1. Al3Ru8Ti5 (P2/m, No. 10): HSE06 electronic DOS in a window of about ±0.4 eV centered on the Fermi energy 0.282 states/eV per atom
2. C2Hf3Sb (P6_3/mmc, No. 194), Hf_i⁰, calculated in a cell of 36 atoms: MS0 electronic DOS in a window of about ±0.4 eV centered on the Fermi energy 0.343 states/eV per atom
3. CoNb (P6_3/mmc, No. 194), V_Nb⁰ (16-fold site), calculated in a cell of 36 atoms: r²SCAN electronic DOS in a window of about ±0.4 eV centered on the Fermi energy 1.116 states/eV per atom
4. PRh4Si (R-3m, No. 166): r2SCAN+D3(BJ)-ATM electronic DOS in a window of about ±0.4 eV centered on the Fermi energy 0.497 states/eV per atom
5. anti-ThCr2Si2-type BiLa2O2, Cl_O, substituted fraction x = 1/10: LDA (remark: doubtful: the average over energy may be far from the value at the Fermi level itself, and can even change the other way) electronic DOS in a window of about ±0.4 eV centered on the Fermi energy 0.163 states/eV per atom
6. rhombohedral perovskite CuLaO3: mBEEF electronic DOS in a window of about ±0.4 eV centered on the Fermi energy 0.249 states/eV per atom
7. Al3Ca2Pt (P6_3/mmc, No. 194): r²SCAN electronic DOS in a window of about ±0.4 eV centered on the Fermi energy 0.332 states/eV per atom
8. B2Mo3 (P4/mbm, No. 127), Nb_Mo (12-fold site), substituted fraction x = 1/18: r²SCAN electronic DOS in a window of about ±0.4 eV centered on the Fermi energy 0.487 states/eV per atom
9. SrLaPt2P2 (P63/mmc), neutral La vacancy, 36-atom cell: HSE06 electronic DOS in a window of about ±0.4 eV centered on the Fermi energy 0.267 states/eV per atom
10. Pt3VZn5 (Imm2, No. 44): PBEsol electronic DOS in a window of about ±0.4 eV centered on the Fermi energy 0.567 states/eV per atom, DOS spin polarization near EF 25.20 %, highest spin magnetic moment among all atomic sites 1.125 μB
11. Nb6MnAl (Pm-3), neutral Mn-on-Al antisite, 32-atom cell: PBEsol electronic DOS in a window of about ±0.4 eV centered on the Fermi energy 0.879 states/eV per atom
12. AgGe4La2Pt3 (C222, No. 21), Sb_Ge (site 3 of 3), substituted fraction x = 1/12: optB88-vdW electronic DOS in a window of about ±0.4 eV centered on the Fermi energy 0.425 states/eV per atom